Computed values

According to r2SCAN, K3Hg4F12 [Im-3] has a Hg–F nearest-neighbor distance of 2.25 Å and a K–F nearest-neighbor distance of 2.71 Å. At the r2SCAN level, Ce1 Co2 Ge1 N1 [Cmcm] shows a Co–N nearest-neighbor distance of 1.83 Å, a Co–Ge nearest-neighbor distance of 2.39 Å and a Ce–N nearest-neighbor distance of 2.56 Å. According to r²SCAN+rVV10, C4H4O4Pb [P2_1/c] has a Vzz at the Pb nucleus of 13.9 ×10²¹ V/m² and an asymmetry parameter of the electric field gradient at Pb of 0.30. According to r2SCAN, Ni2 Te3 Zr1 [C2/m] has a DOS at EF of 0.53 per eV per atom. According to HSE06, cesium strontium bromide [Pnma] has a theoretical bandgap of 5.86 eV. At the r²SCAN+rVV10 level, Ga1 K2 P2 [P2_1/c] shows an avg. Bader charge (K) of 0.78 e, an avg. Bader charge (Ga) of 0.57 e and an avg. Bader charge (P) of -1.07 e. According to r²SCAN+U, F6 Mo1 Pb1 Rb1 [Imma] has an electron effective mass along the a axis of 0.62 m₀, an electron effective mass along c of 0.98 m₀ and a me* along b of 1.2 m₀. At the r2SCAN level, lanthanum tristannide [P6_3/mmc] shows a reflectivity (450 nm) of 62 %, a reflectivity (550 nm) of 64 %, a reflectivity (633 nm) of 69 % and a reflectivity (650 nm) of 69 %. At the r2SCAN level, Al2 Fe2 Ir1 Pt1 Ti2 [P-4m2] shows an avg. Bader charge (Ti) of 1.48 e, an avg. Bader charge (Fe) of -0.61 e, an avg. Bader charge (Ir) of -2.92 e, an avg. Bader charge (Pt) of -2.67 e and an avg. Bader charge (Al) of 1.92 e. At the r²SCAN+U+rVV10 level, Cl4 In1 Li1 Mn1 [P2_1/m] shows an energy above the ground-state hull of 81 meV per atom and a mass density of 3.16 g cm⁻³. At the r²SCAN+rVV10 shifted to the HSE06 gap level, C12H12CoN8 [P2_1/c] shows a long-wavelength refractive index of 1.89, an ion-clamped dielectric constant of 3.56, a RI at 589 nm of 1.94, a static electronic birefringence of 0.526, a birefringence Δn at 589 nm of 0.578 and an Abbe no. of 22. At the r2SCAN level, Mo5 Ni1 Ta6 [Immm] shows a Fermi-level DOS projected onto Ta 5d orbitals (per eV per Ta atom) of 0.36, a Fermi-level DOS projected onto Mo 4d orbitals (per eV per Mo atom) of 0.55 and a Fermi-level DOS projected onto Ni 3d orbitals (per eV per Ni atom) of 0.57.